Simulation summary

- the reaction H2O* → OH* + H* on Rh(111) precovered with 1.3 hfac per nm², 1.57 nm² cell, hfac: hexafluoroacetylacetonate: rev-vdW-DF2 (remark: this method missed its lab check on clean surfaces' barriers; any barrier to entering the layer is left out) apparent activation barrier, referenced to the gas-phase reactant 0.23 eV